Computed values

| Compound | Space group | Case | Functional | Remark | Result |
|---|---|---|---|---|---|
| ordered SnS₀.₅Se₀.₅ | No. 141 | lattice parameters set to Pb₂SSe values | DFT-r2SCAN | - | lowest optical phonon at the zone centre (negative if imaginary) -122.0 cm⁻¹ |
| Mg₂Zn₄S₃Te₃ | No. 156 | - | DFT-PBEsol | - | bulk modulus 54 GPa |
| CuCd₂InSe₄ | No. 8 | under biaxial strain of +2% in the (010) plane, other dimensions fixed | SevenNet-0 (machine-learned potential) | - | energy relative to the unstrained cell 6.560 meV/atom; mean in-plane stress, positive in tension 1.826 GPa |
| BeZnS₂ | No. 156 | -2% [1-100] uniaxial strain | PBEsol on HSE06 bands+SOC | - | electron mobility at 300 K (mean over directions) 97.83 cm²/(V s); electron mobility at 300 K (along the stress) 57.50 cm²/(V s); electron mobility at 300 K (across the stress, on average) 118.0 cm²/(V s); hole mobility at 300 K (mean over directions) 67.87 cm²/(V s); hole mobility at 300 K (along the stress) 122.2 cm²/(V s); hole mobility at 300 K (across the stress, on average) 40.68 cm²/(V s) |
| LiZrRuBi | No. 216 | - | DFT-PBEsol | without LO-TO splitting | highest zone-center phonon frequency 366 cm⁻¹ |
| Ag₂SbS₃ | No. 44 | - | DFT (LDA) | - | elastic Debye temperature 173.5 K |
| ordered CuS₀.₄Se₀.₂Te₀.₄ | No. 160 | - | optB86b-vdW | doubtful: it includes the strain energy of another functional's geometry | formation energy -0.1 eV per atom |
| Ba₃HfTi₂O₉ | No. 164 | - | HISS+SOC | - | computed band gap 4.4 eV |